Relaxed structures from a DFT study of these cases:
- a 2-atom Mg cluster on bare θ-TaN(0001), ending in Ta
- a single Mg adatom on bare θ-TaN(0001), ending in Ta
- a 3-atom Mg cluster on bare θ-TaN(0001), ending in Ta
- a 4-atom Mg cluster on bare θ-TaN(0001), ending in Ta

They can include metastable forms and reference structures, such as a clean host or a free molecule. Learned potentials proposed many of the starting structures, and made any amorphous part.

A slab (Mg3N36Ta48, net moment 5 μB), relaxed in r2SCAN+rVV10 with the first 36 atoms held:
87
Lattice="10.1499 0 0 -5.0749 8.79 0 0 0 27.1" pbc="T T F"
Ta 0 0 2
Ta 5.075 0 2
Ta 2.537 1.465 2
Ta 7.612 1.465 2
Ta 0 2.93 2
Ta 5.075 2.93 2
Ta -2.538 4.395 2
Ta 2.537 4.395 2
Ta 0 5.86 2
Ta 5.075 5.86 2
Ta -2.538 7.325 2
Ta 2.537 7.325 2
N 3.383 0 3.44
N 8.458 0 3.44
N 0.846 1.465 3.44
N 5.921 1.465 3.44
N -1.692 2.93 3.44
N 3.383 2.93 3.44
N 0.846 4.395 3.44
N 5.921 4.395 3.44
N -1.692 5.86 3.44
N 3.383 5.86 3.44
N -4.229 7.325 3.44
N 0.846 7.325 3.44
Ta 0 0 4.88
Ta 5.075 0 4.88
Ta 2.537 1.465 4.88
Ta 7.612 1.465 4.88
Ta 0 2.93 4.88
Ta 5.075 2.93 4.88
Ta -2.538 4.395 4.88
Ta 2.537 4.395 4.88
Ta 0 5.86 4.88
Ta 5.075 5.86 4.88
Ta -2.538 7.325 4.88
Ta 2.537 7.325 4.88
N 3.383 0 6.321
N 8.46 0.002 6.323
N 0.843 1.466 6.323
N 5.921 1.465 6.325
N 3.384 2.933 6.323
N 8.458 2.928 6.323
N 0.846 4.395 6.325
N 5.918 4.394 6.323
N -1.692 5.86 6.321
N 3.385 5.858 6.323
N -4.23 7.325 6.325
N 0.846 7.325 6.321
Ta 0 0.001 7.772
Ta 5.075 0.001 7.767
Ta 2.536 1.468 7.762
Ta 7.613 1.464 7.772
Ta -0.001 2.93 7.772
Ta 5.074 2.93 7.772
Ta 2.538 4.396 7.772
Ta 7.611 4.392 7.762
Ta 0 5.86 7.767
Ta 5.075 5.859 7.772
Ta -2.538 7.325 7.767
Ta 2.541 7.325 7.762
N 3.379 0.007 9.176
N 8.467 0.008 9.185
N 0.835 1.469 9.185
N 5.921 1.466 9.185
N 3.385 2.941 9.185
N 8.46 2.919 9.185
N 0.846 4.394 9.185
N 5.909 4.391 9.185
N -1.696 5.853 9.176
N 3.392 5.852 9.185
N 0.854 7.325 9.175
N 5.919 7.325 9.185
Ta 5.076 0.003 10.644
Ta 2.525 1.486 10.61
Ta 7.6 4.374 10.61
Ta 0.002 5.857 10.644
Ta -2.541 7.325 10.644
Ta 2.562 7.325 10.61
Ta 0.013 0.002 10.673
Ta 7.607 1.452 10.673
Ta -0.009 2.941 10.673
Ta 5.066 2.919 10.673
Ta 2.532 4.407 10.673
Ta 5.088 5.858 10.673
Mg 3.313 0.122 13.05
Mg -1.761 5.736 13.049
Mg 0.987 7.326 13.05

A slab (Mg3N36Ta48), relaxed in RPBE with the first 36 atoms held:
87
Lattice="10.1499 0 0 -5.0749 8.79 0 0 0 27.1" pbc="T T F"
Ta 0 0 2
Ta 5.075 0 2
Ta 2.537 1.465 2
Ta 7.612 1.465 2
Ta 0 2.93 2
Ta 5.075 2.93 2
Ta -2.538 4.395 2
Ta 2.537 4.395 2
Ta 0 5.86 2
Ta 5.075 5.86 2
Ta -2.538 7.325 2
Ta 2.537 7.325 2
N 3.383 0 3.44
N 8.458 0 3.44
N 0.846 1.465 3.44
N 5.921 1.465 3.44
N -1.692 2.93 3.44
N 3.383 2.93 3.44
N 0.846 4.395 3.44
N 5.921 4.395 3.44
N -1.692 5.86 3.44
N 3.383 5.86 3.44
N -4.229 7.325 3.44
N 0.846 7.325 3.44
Ta 0 0 4.88
Ta 5.075 0 4.88
Ta 2.537 1.465 4.88
Ta 7.612 1.465 4.88
Ta 0 2.93 4.88
Ta 5.075 2.93 4.88
Ta -2.538 4.395 4.88
Ta 2.537 4.395 4.88
Ta 0 5.86 4.88
Ta 5.075 5.86 4.88
Ta -2.538 7.325 4.88
Ta 2.537 7.325 4.88
N 3.383 0 6.344
N 8.46 0.001 6.346
N 0.844 1.466 6.346
N 5.921 1.465 6.347
N 3.383 2.932 6.345
N 8.458 2.928 6.346
N 0.846 4.395 6.347
N 5.919 4.394 6.346
N -1.692 5.86 6.343
N 3.385 5.859 6.346
N -4.23 7.325 6.347
N 0.846 7.325 6.344
Ta 0 0.001 7.815
Ta 5.075 0.001 7.811
Ta 2.536 1.467 7.807
Ta 7.613 1.465 7.815
Ta -0.001 2.93 7.815
Ta 5.074 2.93 7.815
Ta 2.538 4.395 7.815
Ta 7.611 4.393 7.807
Ta 0 5.859 7.811
Ta 5.075 5.859 7.815
Ta -2.539 7.325 7.811
Ta 2.54 7.325 7.807
N 3.379 0.007 9.241
N -1.696 5.853 9.241
N 0.854 7.325 9.241
N 8.466 0.007 9.252
N 0.836 1.468 9.252
N 5.921 1.466 9.253
N 3.385 2.94 9.252
N 8.46 2.92 9.252
N 0.846 4.394 9.253
N 5.911 4.392 9.252
N 3.391 5.853 9.252
N 5.919 7.325 9.253
Ta 2.527 1.483 10.7
Ta 7.601 4.376 10.7
Ta -0.001 5.861 10.732
Ta -2.537 7.325 10.732
Ta 2.559 7.325 10.7
Ta -0.001 8.789 10.732
Ta 0.012 0.002 10.756
Ta 7.608 1.454 10.756
Ta -0.008 2.939 10.756
Ta 5.067 2.921 10.756
Ta 2.533 4.406 10.756
Ta 5.086 5.858 10.756
Mg 3.313 0.122 13.193
Mg -1.761 5.736 13.193
Mg 0.988 7.326 13.193

A slab (Mg4N36Ta48), relaxed in PBEsol with the first 36 atoms held:
88
Lattice="10.1499 0 0 -5.0749 8.79 0 0 0 27.1" pbc="T T F"
Ta 0 0 2
Ta 5.075 0 2
Ta 2.537 1.465 2
Ta 7.612 1.465 2
Ta 0 2.93 2
Ta 5.075 2.93 2
Ta -2.538 4.395 2
Ta 2.537 4.395 2
Ta 0 5.86 2
Ta 5.075 5.86 2
Ta -2.538 7.325 2
Ta 2.537 7.325 2
N 3.383 0 3.44
N 8.458 0 3.44
N 0.846 1.465 3.44
N 5.921 1.465 3.44
N -1.692 2.93 3.44
N 3.383 2.93 3.44
N 0.846 4.395 3.44
N 5.921 4.395 3.44
N -1.692 5.86 3.44
N 3.383 5.86 3.44
N -4.229 7.325 3.44
N 0.846 7.325 3.44
Ta 0 0 4.88
Ta 5.075 0 4.88
Ta 2.537 1.465 4.88
Ta 7.612 1.465 4.88
Ta 0 2.93 4.88
Ta 5.075 2.93 4.88
Ta -2.538 4.395 4.88
Ta 2.537 4.395 4.88
Ta 0 5.86 4.88
Ta 5.075 5.86 4.88
Ta -2.538 7.325 4.88
Ta 2.537 7.325 4.88
N 3.384 0 6.318
N 8.457 0 6.317
N 0.846 1.466 6.317
N 5.92 1.463 6.317
N -1.693 2.931 6.318
N 3.384 2.93 6.318
N 0.848 4.396 6.316
N 5.921 4.396 6.319
N -1.692 5.859 6.319
N 3.384 5.861 6.318
N 0.845 7.324 6.319
N 5.918 7.326 6.316
Ta 10.147 0.002 7.754
Ta 2.539 1.465 7.756
Ta 7.612 1.464 7.756
Ta 0.001 2.931 7.752
Ta 5.075 2.929 7.756
Ta -2.538 4.395 7.764
Ta 2.541 4.395 7.755
Ta -0.001 5.86 7.757
Ta 5.073 5.86 7.758
Ta -2.538 7.327 7.755
Ta 2.537 7.325 7.757
Ta -0.002 8.787 7.758
N 3.384 0.002 9.171
N 8.452 0.003 9.169
N 0.855 1.472 9.161
N 5.914 1.453 9.16
N 3.384 2.929 9.169
N 8.456 2.931 9.165
N 0.864 4.394 9.157
N 5.923 4.394 9.169
N -1.694 5.864 9.166
N 3.382 5.856 9.168
N -4.235 7.338 9.155
N 0.838 7.322 9.171
Ta 0 0.034 10.616
Ta 2.541 1.474 10.623
Ta 7.586 1.46 10.617
Ta 0.023 2.949 10.598
Ta 5.088 2.897 10.609
Ta 2.553 4.398 10.632
Ta 0.009 5.84 10.618
Ta 5.089 5.867 10.632
Ta -2.571 7.329 10.601
Ta 2.522 7.322 10.616
Ta -0.012 8.768 10.642
Ta -2.53 4.384 10.664
Mg -1.599 2.906 13.029
Mg -1.693 6.023 13.048
Mg 4.402 7.255 12.996
Mg 5.818 4.446 13.081

A slab (Mg4N36Ta48), relaxed in PBEsol with the first 36 atoms held:
88
Lattice="10.1499 0 0 -5.0749 8.79 0 0 0 27.1" pbc="T T F"
Ta 0 0 2
Ta 5.075 0 2
Ta 2.537 1.465 2
Ta 7.612 1.465 2
Ta 0 2.93 2
Ta 5.075 2.93 2
Ta -2.538 4.395 2
Ta 2.537 4.395 2
Ta 0 5.86 2
Ta 5.075 5.86 2
Ta -2.538 7.325 2
Ta 2.537 7.325 2
N 3.383 0 3.44
N 8.458 0 3.44
N 0.846 1.465 3.44
N 5.921 1.465 3.44
N -1.692 2.93 3.44
N 3.383 2.93 3.44
N 0.846 4.395 3.44
N 5.921 4.395 3.44
N -1.692 5.86 3.44
N 3.383 5.86 3.44
N -4.229 7.325 3.44
N 0.846 7.325 3.44
Ta 0 0 4.88
Ta 5.075 0 4.88
Ta 2.537 1.465 4.88
Ta 7.612 1.465 4.88
Ta 0 2.93 4.88
Ta 5.075 2.93 4.88
Ta -2.538 4.395 4.88
Ta 2.537 4.395 4.88
Ta 0 5.86 4.88
Ta 5.075 5.86 4.88
Ta -2.538 7.325 4.88
Ta 2.537 7.325 4.88
N 3.383 -0.001 6.317
N 8.456 -0.001 6.318
N 0.846 1.464 6.315
N 5.921 1.465 6.319
N 3.384 2.931 6.318
N 8.456 2.93 6.318
N 0.846 4.396 6.317
N 5.921 4.394 6.319
N -1.692 5.86 6.32
N 3.383 5.859 6.319
N -4.229 7.324 6.317
N 0.846 7.324 6.319
Ta -0.001 2.929 7.75
Ta 5.076 0.001 7.754
Ta 2.54 1.465 7.751
Ta 7.611 1.465 7.758
Ta 5.078 2.932 7.759
Ta -2.536 4.396 7.761
Ta 2.538 4.396 7.758
Ta -0.002 5.859 7.76
Ta 5.073 5.86 7.756
Ta -2.538 7.325 7.759
Ta 2.535 7.323 7.758
Ta 5.073 8.788 7.753
N 3.387 0.002 9.159
N 0.85 1.455 9.151
N 5.927 1.474 9.174
N 3.393 2.942 9.17
N 8.457 2.922 9.167
N 0.851 4.391 9.166
N 5.918 4.396 9.168
N -1.698 5.869 9.177
N 3.373 5.859 9.175
N 0.847 7.327 9.167
N 5.916 7.322 9.162
N 3.369 8.786 9.172
Ta 5.077 0.007 10.6
Ta 2.548 1.474 10.601
Ta 7.611 1.459 10.636
Ta 0.017 2.896 10.589
Ta 5.072 2.938 10.639
Ta 2.538 4.392 10.636
Ta 7.611 4.381 10.629
Ta 0.012 5.853 10.627
Ta 5.07 5.863 10.605
Ta -2.546 7.342 10.646
Ta 2.53 7.329 10.637
Ta 5.065 8.784 10.606
Mg 1.658 0.098 13.023
Mg -0.723 4.201 13.023
Mg 6.768 5.758 13.085
Mg -0.723 7.287 13.079

A slab (Mg4N36Ta48), relaxed in PBEsol with the first 36 atoms held:
88
Lattice="10.1499 0 0 -5.0749 8.79 0 0 0 27.1" pbc="T T F"
Ta 0 0 2
Ta 5.075 0 2
Ta 2.537 1.465 2
Ta 7.612 1.465 2
Ta 0 2.93 2
Ta 5.075 2.93 2
Ta -2.538 4.395 2
Ta 2.537 4.395 2
Ta 0 5.86 2
Ta 5.075 5.86 2
Ta -2.538 7.325 2
Ta 2.537 7.325 2
N 3.383 0 3.44
N 8.458 0 3.44
N 0.846 1.465 3.44
N 5.921 1.465 3.44
N -1.692 2.93 3.44
N 3.383 2.93 3.44
N 0.846 4.395 3.44
N 5.921 4.395 3.44
N -1.692 5.86 3.44
N 3.383 5.86 3.44
N -4.229 7.325 3.44
N 0.846 7.325 3.44
Ta 0 0 4.88
Ta 5.075 0 4.88
Ta 2.537 1.465 4.88
Ta 7.612 1.465 4.88
Ta 0 2.93 4.88
Ta 5.075 2.93 4.88
Ta -2.538 4.395 4.88
Ta 2.537 4.395 4.88
Ta 0 5.86 4.88
Ta 5.075 5.86 4.88
Ta -2.538 7.325 4.88
Ta 2.537 7.325 4.88
N 8.459 0.001 6.318
N 0.844 1.465 6.316
N 5.92 1.464 6.318
N 3.383 2.93 6.318
N 8.457 2.93 6.317
N 0.846 4.396 6.317
N 5.92 4.393 6.318
N -1.693 5.861 6.319
N 3.384 5.86 6.318
N -4.229 7.326 6.319
N 0.848 7.325 6.317
N -1.692 8.789 6.319
Ta 5.074 0 7.757
Ta 10.148 0 7.758
Ta 2.537 1.467 7.755
Ta 7.612 1.465 7.757
Ta -0.003 2.932 7.753
Ta 5.073 2.927 7.758
Ta 2.539 4.395 7.755
Ta 7.612 4.395 7.756
Ta 0.001 5.86 7.753
Ta 5.075 5.859 7.757
Ta -2.538 7.325 7.764
Ta 2.541 7.325 7.756
N 3.382 0.004 9.166
N 0.84 1.478 9.155
N 5.913 1.462 9.171
N 3.384 2.932 9.171
N 8.451 2.932 9.168
N 0.855 4.402 9.161
N 5.913 4.383 9.16
N -1.694 5.861 9.165
N 3.384 5.858 9.17
N -4.226 7.324 9.169
N 0.864 7.324 9.158
N 3.382 8.787 9.169
Ta 0.016 0.007 10.633
Ta 2.504 1.468 10.602
Ta 7.596 1.462 10.615
Ta 5.062 2.907 10.642
Ta -0.001 2.964 10.616
Ta 2.541 4.403 10.622
Ta 7.585 4.389 10.616
Ta 5.087 5.825 10.609
Ta 0.023 5.88 10.599
Ta 2.553 7.329 10.633
Ta 0.008 8.771 10.618
Ta -2.531 7.312 10.664
Mg -0.67 1.399 12.998
Mg -1.605 5.821 13.03
Mg 3.388 0.147 13.051
Mg 5.808 7.366 13.078

A slab (Mg4N36Ta48, net moment 0.8 μB), relaxed in PBEsol with the first 36 atoms held:
88
Lattice="10.1499 0 0 -5.0749 8.79 0 0 0 27.1" pbc="T T F"
Ta 0 0 2
Ta 5.075 0 2
Ta 2.537 1.465 2
Ta 7.612 1.465 2
Ta 0 2.93 2
Ta 5.075 2.93 2
Ta -2.538 4.395 2
Ta 2.537 4.395 2
Ta 0 5.86 2
Ta 5.075 5.86 2
Ta -2.538 7.325 2
Ta 2.537 7.325 2
N 3.383 0 3.44
N 8.458 0 3.44
N 0.846 1.465 3.44
N 5.921 1.465 3.44
N -1.692 2.93 3.44
N 3.383 2.93 3.44
N 0.846 4.395 3.44
N 5.921 4.395 3.44
N -1.692 5.86 3.44
N 3.383 5.86 3.44
N -4.229 7.325 3.44
N 0.846 7.325 3.44
Ta 0 0 4.88
Ta 5.075 0 4.88
Ta 2.537 1.465 4.88
Ta 7.612 1.465 4.88
Ta 0 2.93 4.88
Ta 5.075 2.93 4.88
Ta -2.538 4.395 4.88
Ta 2.537 4.395 4.88
Ta 0 5.86 4.88
Ta 5.075 5.86 4.88
Ta -2.538 7.325 4.88
Ta 2.537 7.325 4.88
N 3.382 0.001 6.318
N 8.457 -0.001 6.318
N 0.844 1.462 6.317
N 5.921 1.466 6.318
N -1.691 2.93 6.318
N 3.383 2.931 6.319
N 0.847 4.395 6.319
N 5.923 4.395 6.317
N -1.691 5.861 6.318
N 3.383 5.859 6.319
N -4.229 7.324 6.318
N 0.844 7.328 6.317
Ta 5.073 0.004 7.757
Ta 2.536 1.465 7.756
Ta 7.612 1.465 7.755
Ta 0.001 2.929 7.755
Ta 5.075 2.932 7.756
Ta -2.533 4.395 7.757
Ta 2.537 4.395 7.765
Ta 0.001 5.862 7.756
Ta 5.076 5.859 7.756
Ta -2.538 7.325 7.755
Ta 2.536 7.325 7.756
Ta 5.073 8.786 7.757
N 3.379 -0.001 9.166
N 8.454 0.001 9.166
N 0.835 1.446 9.157
N 5.923 1.469 9.167
N 3.383 2.929 9.168
N 8.46 2.926 9.166
N 0.845 4.395 9.167
N 5.942 4.395 9.159
N -1.69 5.864 9.166
N 3.384 5.861 9.168
N -4.226 7.321 9.167
N 0.835 7.345 9.158
Ta 5.053 0.039 10.642
Ta 2.508 1.459 10.609
Ta 7.613 1.465 10.619
Ta 0.01 2.899 10.607
Ta 5.093 2.953 10.611
Ta -2.493 4.395 10.641
Ta 5.092 5.839 10.611
Ta 0.01 5.89 10.608
Ta -2.537 7.325 10.619
Ta 2.51 7.331 10.609
Ta 5.053 8.751 10.644
Ta 2.534 4.394 10.65
Mg 3.527 2.675 13.037
Mg 0.424 4.396 13.043
Mg 3.509 6.084 13.036
Mg 2.398 4.362 15.297

A slab (Mg4N36Ta48), relaxed in PBEsol with the first 36 atoms held:
88
Lattice="10.1499 0 0 -5.0749 8.79 0 0 0 27.1" pbc="T T F"
Ta 0 0 2
Ta 5.075 0 2
Ta 2.537 1.465 2
Ta 7.612 1.465 2
Ta 0 2.93 2
Ta 5.075 2.93 2
Ta -2.538 4.395 2
Ta 2.537 4.395 2
Ta 0 5.86 2
Ta 5.075 5.86 2
Ta -2.538 7.325 2
Ta 2.537 7.325 2
N 3.383 0 3.44
N 8.458 0 3.44
N 0.846 1.465 3.44
N 5.921 1.465 3.44
N -1.692 2.93 3.44
N 3.383 2.93 3.44
N 0.846 4.395 3.44
N 5.921 4.395 3.44
N -1.692 5.86 3.44
N 3.383 5.86 3.44
N -4.229 7.325 3.44
N 0.846 7.325 3.44
Ta 0 0 4.88
Ta 5.075 0 4.88
Ta 2.537 1.465 4.88
Ta 7.612 1.465 4.88
Ta 0 2.93 4.88
Ta 5.075 2.93 4.88
Ta -2.538 4.395 4.88
Ta 2.537 4.395 4.88
Ta 0 5.86 4.88
Ta 5.075 5.86 4.88
Ta -2.538 7.325 4.88
Ta 2.537 7.325 4.88
N 3.385 0.001 6.319
N 8.457 0.002 6.319
N 0.847 1.465 6.319
N 5.922 1.464 6.321
N 3.383 2.929 6.32
N 8.457 2.928 6.319
N 0.846 4.396 6.318
N 5.92 4.394 6.319
N -1.692 5.859 6.316
N 3.383 5.859 6.318
N 0.844 7.326 6.319
N 5.919 7.325 6.317
Ta -0.002 0.002 7.754
Ta 5.073 0.001 7.761
Ta 2.537 1.465 7.759
Ta 7.612 1.466 7.764
Ta 0.001 2.931 7.755
Ta 5.075 2.928 7.76
Ta 2.538 4.395 7.756
Ta 7.611 4.395 7.755
Ta 0.001 5.862 7.754
Ta 5.074 5.857 7.755
Ta -2.538 7.325 7.751
Ta 2.538 7.324 7.754
N 3.378 0.008 9.171
N 0.852 1.469 9.169
N 5.926 1.46 9.177
N -1.692 2.931 9.168
N 3.374 2.928 9.175
N 0.854 4.404 9.165
N 5.917 4.395 9.169
N -1.686 5.861 9.162
N 3.388 5.853 9.17
N 0.849 7.32 9.163
N 5.908 7.317 9.157
N 3.381 8.788 9.166
Ta 5.076 0.002 10.645
Ta 2.532 1.46 10.641
Ta 0.014 2.949 10.601
Ta 5.065 2.93 10.614
Ta -2.528 4.41 10.606
Ta 2.535 4.39 10.628
Ta 0.01 5.864 10.624
Ta 5.068 5.856 10.631
Ta -2.574 7.321 10.59
Ta 2.537 7.329 10.601
Ta 5.081 8.775 10.611
Ta 7.628 1.472 10.671
Mg -0.731 1.489 13.028
Mg 6.734 3.063 13.038
Mg -1.099 7.496 12.998
Mg 6.696 0.024 13.122

A slab (Mg4N36Ta48, net moment 4.6 μB), relaxed in r2SCAN+rVV10 with the first 36 atoms held:
88
Lattice="10.1499 0 0 -5.0749 8.79 0 0 0 27.1" pbc="T T F"
Ta 0 0 2
Ta 5.075 0 2
Ta 2.537 1.465 2
Ta 7.612 1.465 2
Ta 0 2.93 2
Ta 5.075 2.93 2
Ta -2.538 4.395 2
Ta 2.537 4.395 2
Ta 0 5.86 2
Ta 5.075 5.86 2
Ta -2.538 7.325 2
Ta 2.537 7.325 2
N 3.383 0 3.44
N 8.458 0 3.44
N 0.846 1.465 3.44
N 5.921 1.465 3.44
N -1.692 2.93 3.44
N 3.383 2.93 3.44
N 0.846 4.395 3.44
N 5.921 4.395 3.44
N -1.692 5.86 3.44
N 3.383 5.86 3.44
N -4.229 7.325 3.44
N 0.846 7.325 3.44
Ta 0 0 4.88
Ta 5.075 0 4.88
Ta 2.537 1.465 4.88
Ta 7.612 1.465 4.88
Ta 0 2.93 4.88
Ta 5.075 2.93 4.88
Ta -2.538 4.395 4.88
Ta 2.537 4.395 4.88
Ta 0 5.86 4.88
Ta 5.075 5.86 4.88
Ta -2.538 7.325 4.88
Ta 2.537 7.325 4.88
N 8.459 0 6.324
N 0.844 1.466 6.322
N 5.92 1.464 6.324
N 3.383 2.93 6.324
N 8.457 2.93 6.323
N 0.846 4.395 6.322
N 5.92 4.393 6.323
N -1.694 5.861 6.324
N 3.384 5.86 6.323
N -4.229 7.326 6.325
N 0.848 7.326 6.322
N -1.692 8.789 6.325
Ta 5.074 0 7.768
Ta 10.148 0 7.77
Ta 2.537 1.467 7.767
Ta 7.612 1.465 7.768
Ta -0.003 2.932 7.765
Ta 5.073 2.927 7.769
Ta 2.539 4.395 7.767
Ta 7.611 4.395 7.768
Ta 0.001 5.861 7.763
Ta 5.075 5.859 7.768
Ta -2.538 7.325 7.776
Ta 2.542 7.324 7.768
N 3.382 0.004 9.184
N 0.84 1.479 9.172
N 5.913 1.462 9.186
N 3.383 2.931 9.188
N 8.452 2.933 9.185
N 0.854 4.403 9.177
N 5.914 4.382 9.176
N -1.694 5.861 9.182
N 3.384 5.857 9.188
N -4.225 7.322 9.187
N 0.865 7.324 9.175
N 3.381 8.787 9.186
Ta 2.504 1.47 10.631
Ta 7.595 1.462 10.644
Ta -0.001 2.967 10.645
Ta 7.585 4.389 10.645
Ta 5.087 5.823 10.636
Ta 0.024 5.881 10.625
Ta 0.01 8.771 10.645
Ta 0.015 0.007 10.658
Ta 5.061 2.905 10.67
Ta 2.54 4.403 10.652
Ta -2.53 7.312 10.694
Ta 2.554 7.328 10.664
Mg -0.684 1.399 13.026
Mg 3.391 0.149 13.084
Mg -1.601 5.824 13.065
Mg 5.809 7.368 13.112

A slab (Mg4N36Ta48), relaxed in RPBE with the first 36 atoms held:
88
Lattice="10.1499 0 0 -5.0749 8.79 0 0 0 27.1" pbc="T T F"
Ta 0 0 2
Ta 5.075 0 2
Ta 2.537 1.465 2
Ta 7.612 1.465 2
Ta 0 2.93 2
Ta 5.075 2.93 2
Ta -2.538 4.395 2
Ta 2.537 4.395 2
Ta 0 5.86 2
Ta 5.075 5.86 2
Ta -2.538 7.325 2
Ta 2.537 7.325 2
N 3.383 0 3.44
N 8.458 0 3.44
N 0.846 1.465 3.44
N 5.921 1.465 3.44
N -1.692 2.93 3.44
N 3.383 2.93 3.44
N 0.846 4.395 3.44
N 5.921 4.395 3.44
N -1.692 5.86 3.44
N 3.383 5.86 3.44
N -4.229 7.325 3.44
N 0.846 7.325 3.44
Ta 0 0 4.88
Ta 5.075 0 4.88
Ta 2.537 1.465 4.88
Ta 7.612 1.465 4.88
Ta 0 2.93 4.88
Ta 5.075 2.93 4.88
Ta -2.538 4.395 4.88
Ta 2.537 4.395 4.88
Ta 0 5.86 4.88
Ta 5.075 5.86 4.88
Ta -2.538 7.325 4.88
Ta 2.537 7.325 4.88
N 3.383 -0.001 6.347
N 8.459 0.001 6.346
N 0.844 1.465 6.345
N 5.92 1.464 6.347
N 3.383 2.93 6.346
N 8.457 2.93 6.345
N 0.846 4.396 6.345
N 5.92 4.393 6.346
N -1.693 5.861 6.347
N 3.384 5.86 6.346
N -4.229 7.326 6.347
N 0.848 7.326 6.346
Ta 5.074 0 7.813
Ta 10.148 0 7.814
Ta 2.537 1.467 7.81
Ta 7.612 1.465 7.813
Ta -0.002 2.932 7.809
Ta 5.073 2.927 7.813
Ta -2.538 4.395 7.811
Ta 2.539 4.395 7.81
Ta 0.001 5.861 7.809
Ta 5.075 5.86 7.811
Ta -2.538 7.325 7.819
Ta 2.541 7.325 7.812
N 3.381 0.003 9.25
N 0.84 1.477 9.24
N 0.852 4.403 9.246
N 5.915 4.384 9.244
N -1.694 5.862 9.249
N 0.862 7.324 9.246
N 5.914 1.461 9.256
N 3.384 2.932 9.255
N 8.452 2.932 9.251
N 3.384 5.858 9.254
N -4.227 7.325 9.253
N 3.383 8.788 9.253
Ta 2.508 1.469 10.714
Ta 7.6 1.461 10.731
Ta -0.001 2.963 10.73
Ta 2.543 4.405 10.734
Ta 7.588 4.387 10.729
Ta 5.087 5.826 10.721
Ta 0.018 5.879 10.717
Ta 2.553 7.326 10.748
Ta 0.005 8.773 10.735
Ta 0.015 0.007 10.75
Ta 5.062 2.907 10.756
Ta -2.532 7.314 10.773
Mg 3.347 0.149 13.229
Mg -0.651 1.415 13.179
Mg -1.652 5.809 13.214
Mg 5.757 7.355 13.267

A slab (Mg4N36Ta48, net moment 6.1 μB), relaxed in r2SCAN+rVV10 with the first 36 atoms held:
88
Lattice="10.1499 0 0 -5.0749 8.79 0 0 0 27.1" pbc="T T F"
Ta 0 0 2
Ta 5.075 0 2
Ta 2.537 1.465 2
Ta 7.612 1.465 2
Ta 0 2.93 2
Ta 5.075 2.93 2
Ta -2.538 4.395 2
Ta 2.537 4.395 2
Ta 0 5.86 2
Ta 5.075 5.86 2
Ta -2.538 7.325 2
Ta 2.537 7.325 2
N 3.383 0 3.44
N 8.458 0 3.44
N 0.846 1.465 3.44
N 5.921 1.465 3.44
N -1.692 2.93 3.44
N 3.383 2.93 3.44
N 0.846 4.395 3.44
N 5.921 4.395 3.44
N -1.692 5.86 3.44
N 3.383 5.86 3.44
N -4.229 7.325 3.44
N 0.846 7.325 3.44
Ta 0 0 4.88
Ta 5.075 0 4.88
Ta 2.537 1.465 4.88
Ta 7.612 1.465 4.88
Ta 0 2.93 4.88
Ta 5.075 2.93 4.88
Ta -2.538 4.395 4.88
Ta 2.537 4.395 4.88
Ta 0 5.86 4.88
Ta 5.075 5.86 4.88
Ta -2.538 7.325 4.88
Ta 2.537 7.325 4.88
N 3.383 0 6.323
N 8.457 0 6.323
N 0.844 1.462 6.322
N 5.921 1.466 6.323
N -1.692 2.93 6.323
N 3.382 2.931 6.324
N 0.847 4.395 6.324
N 5.923 4.395 6.322
N -1.692 5.86 6.323
N 3.383 5.859 6.324
N -4.229 7.324 6.324
N 0.844 7.328 6.322
Ta 5.073 0.003 7.769
Ta 2.536 1.465 7.766
Ta 7.612 1.465 7.769
Ta 0 2.929 7.766
Ta 5.075 2.931 7.767
Ta -2.534 4.395 7.769
Ta 2.537 4.395 7.776
Ta 0 5.861 7.766
Ta 5.075 5.859 7.767
Ta -2.538 7.325 7.769
Ta 2.536 7.325 7.767
Ta 5.073 8.787 7.769
N 8.456 0.001 9.185
N 0.836 1.447 9.173
N 5.923 1.467 9.185
N 3.383 2.928 9.185
N 8.459 2.927 9.185
N 0.844 4.395 9.184
N 5.94 4.395 9.175
N -1.691 5.863 9.185
N 3.384 5.862 9.185
N -4.227 7.323 9.186
N 0.836 7.343 9.174
N -1.694 8.789 9.185
Ta 2.51 1.458 10.633
Ta 0.01 2.9 10.63
Ta 5.092 2.953 10.634
Ta 5.091 5.838 10.635
Ta 0.01 5.89 10.63
Ta 2.51 7.331 10.634
Ta 5.055 0.035 10.673
Ta 7.613 1.466 10.657
Ta -2.497 4.395 10.674
Ta 2.534 4.394 10.676
Ta -2.537 7.324 10.657
Ta 5.055 8.755 10.672
Mg 3.532 2.661 13.098
Mg 0.384 4.396 13.103
Mg 3.514 6.1 13.097
Mg 2.385 4.363 15.334
